1. a free-standing (001) film of 6 cation layers cut from polar orthorhombic (Pca21) Hf0.5Zr0.5O2, polar axis c, Hf and Zr in alternate planes, at -3% biaxial strain, bare, faces named by its polarization as cut: one-shot HSE06 on r2SCAN+rVV10 orbitals and geometries (remark: not checked against measurements) ΔE_bulk of the parent crystal at the same strain vs. the strain-free m-phase (P21/c) 160.8 meV per cation